Computed values

Crystal, Symmetry, Method, Result
Pt₅BaSi₂, Immm, r²SCAN, Ba-5d N(EF) per eV per Ba atom 0.45; Pt-5d N(EF) per eV per Pt atom 0.25; Si-3p N(EF) per eV per Si atom 0.36
Ni₄LaSrSi₂, P-6m2, r²SCAN, perceptual lightness L* 76; CIELAB red-green coordinate a* -1; CIELAB yellow-blue coordinate b* 5; CIELAB chroma 5
Cu₃Ag₂F₁₀, C2/m, r²SCAN, computed band-gap energy 0.00 eV
NbCaSbO₆, P-31c, r²SCAN shifted to the HSE06 gap, optical absorption edge at 1 μm⁻¹ (direct transitions only) 4.78 eV; computed optical absorption onset relative to Eg 0.36 eV; optical absorption edge at 10 μm⁻¹ (direct transitions only) 5.07 eV; direct absorption coefficient at 589 nm 0.00 per μm; photovoltaic efficiency limit of a 0.5 μm film from direct optical transitions 0.0 %